DFT results

We ran DFT (PBEsol) on the (001) surface of MgV5Ru6 (Immm, orthorhombic) (t_film = 18.9 Å) and found that its DOS within ~0.2 eV of EF is 0.978 states/eV per atom.
When the (110) surface of Co2PtNi2Al5 (P4/mmm) (8.0 Å film) is calculated with DFT (PBEsol), the DOS within ~0.2 eV of EF is 0.562 states/eV per atom.
When the (10-10) surface of Zr6PdTe2 (P-62m, hexagonal) (t_film = 13.3 Å) is calculated with DFT (PBEsol), the DOS within ~0.2 eV of EF is 1.071 states/eV per atom.
We ran DFT (PBEsol) on the (11-20) surface of TiAuAl (P63/mmc) (8.8 Å film) and found that its DOS within ~0.2 eV of EF is 0.978 states/eV per atom.
We ran r2SCAN+SOC on the (110) surface of Ti4Rh5Al (P4/mmm) (8.2 Å film) and found that its DOS within ~0.2 eV of EF is 0.827 states/eV per atom.
We ran hybrid DFT (HSE06) on the (100) surface of CaTiIr2Ge (I-4m2, tetragonal) (t_film = 6.0 Å) and found that its DOS within ~0.2 eV of EF is 0.335 states/eV per atom.
When a (101) slab of Ta5W4Zn (t_film ≈ 13 Å, surface ∥ parent {510}_cubic) is calculated with HISS, the DOS within ~0.2 eV of EF is 0.458 states/eV per atom.
We ran HSEsol on the (110) surface of CrNi5Zn4 (P4/mmm, tetragonal) (t_film = 3.6 Å) and found that its DOS within ~0.2 eV of EF is 0.475 states/eV per atom.